- gaseous TiF4(thf), name: tetrafluoro(tetrahydrofuran)titanium: binary-encounter-Bethe (BEB) theory on Hartree-Fock orbitals with an ωB97M-V threshold (remark: not checked against measurements; Hartree-Fock's electronic state may differ from DFT's) maximum total EI cross section 16.5 Å², electron energy at the ionization cross section maximum 100 eV
- gaseous GeI2, name: diiodogermylene: binary-encounter-Bethe (BEB) theory on Hartree-Fock orbitals with an ωB97M-V threshold (remark: not checked against measurements) maximum total EI cross section 14.4 Å², electron energy at the ionization cross section maximum 52 eV
- gaseous GeH3(NEt2), name: (diethylamino)germane: binary-encounter-Bethe (BEB) theory on Hartree-Fock orbitals with an ωB97M-V threshold (remark: not checked against measurements) maximum total EI cross section 17.3 Å², electron energy at the ionization cross section maximum 72 eV
- gaseous AlCl2(OCH2CF3), name: dichloro(2,2,2-trifluoroethoxo)aluminium: binary-encounter-Bethe (BEB) theory on Hartree-Fock orbitals with an ωB97M-V threshold (remark: not checked against measurements) maximum total EI cross section 15.2 Å², electron energy at the ionization cross section maximum 88 eV
- gaseous MnF2, name: manganese difluoride: binary-encounter-Bethe (BEB) theory on Hartree-Fock orbitals with an ωB97M-V threshold (remark: not checked against measurements; Hartree-Fock's electronic state may differ from DFT's) maximum total EI cross section 5.00 Å², electron energy at the ionization cross section maximum 122 eV
- gaseous Hf(NMe2)2(OMe), name: bis(dimethylamido)(methoxo)hafnium: binary-encounter-Bethe (BEB) theory on Hartree-Fock orbitals with an ωB97M-V threshold (remark: not checked against measurements; Hartree-Fock's electronic state may differ from DFT's) maximum total EI cross section 24.6 Å², electron energy at the ionization cross section maximum 75 eV
- gaseous GeMe(vinyl), name: methyl(vinyl)germanium: binary-encounter-Bethe (BEB) theory on Hartree-Fock orbitals with an ωB97M-V threshold (remark: not checked against measurements) maximum total EI cross section 11.8 Å², electron energy at the ionization cross section maximum 64 eV
- gaseous Ta(NtBu)(NMe2)3, name: (tert-butylimido)tris(dimethylamido)tantalum: binary-encounter-Bethe (BEB) theory on Hartree-Fock orbitals with an ωB97M-V threshold (remark: not checked against measurements; Hartree-Fock's electronic state may differ from DFT's) maximum total EI cross section 40.2 Å², electron energy at the ionization cross section maximum 76 eV
- gaseous Pd(hfac)2, name: bis(hexafluoroacetylacetonato)palladium: binary-encounter-Bethe (BEB) theory on Hartree-Fock orbitals with an ωB97M-V threshold (remark: not checked against measurements; Hartree-Fock's electronic state may differ from DFT's) maximum total EI cross section 33.0 Å², electron energy at the ionization cross section maximum 114 eV
- gaseous MoCpMe2, name: (cyclopentadienyl)dimethylmolybdenum: binary-encounter-Bethe (BEB) theory on Hartree-Fock orbitals with an ωB97M-V threshold (remark: not checked against measurements; Hartree-Fock's electronic state may differ from DFT's; a ground state's spin is unsure) maximum total EI cross section 22.0 Å², electron energy at the ionization cross section maximum 72 eV
- gaseous SnFI2, name: fluorodiiodotin: binary-encounter-Bethe (BEB) theory on Hartree-Fock orbitals with an ωB97M-V threshold (remark: not checked against measurements) maximum total EI cross section 14.1 Å², electron energy at the ionization cross section maximum 60 eV
- gaseous Ru(O)H, name: hydridooxoruthenium: binary-encounter-Bethe (BEB) theory on Hartree-Fock orbitals with an ωB97M-V threshold (remark: not checked against measurements; Hartree-Fock's electronic state may differ from DFT's) maximum total EI cross section 6.61 Å², electron energy at the ionization cross section maximum 82 eV
- gaseous AlMe(NEtMe), name: (ethylmethylamido)(methyl)aluminium: binary-encounter-Bethe (BEB) theory on Hartree-Fock orbitals with an ωB97M-V threshold (remark: not checked against measurements) maximum total EI cross section 16.7 Å², electron energy at the ionization cross section maximum 70 eV
- gaseous SiMe3(dmp), name: (3-dimethylaminopropyl)trimethylsilane: binary-encounter-Bethe (BEB) theory on Hartree-Fock orbitals with an ωB97M-V threshold (remark: not checked against measurements) maximum total EI cross section 27.4 Å², electron energy at the ionization cross section maximum 74 eV
- gaseous APTES, name: (3-aminopropyl)triethoxysilane: binary-encounter-Bethe (BEB) theory on Hartree-Fock orbitals with an ωB97M-V threshold maximum total EI cross section 32.3 Å²
- gaseous CrF5, name: chromium pentafluoride: binary-encounter-Bethe (BEB) theory on Hartree-Fock orbitals with an ωB97M-V threshold (remark: not checked against measurements; Hartree-Fock's electronic state may differ from DFT's) maximum total EI cross section 7.37 Å², electron energy at the ionization cross section maximum 131 eV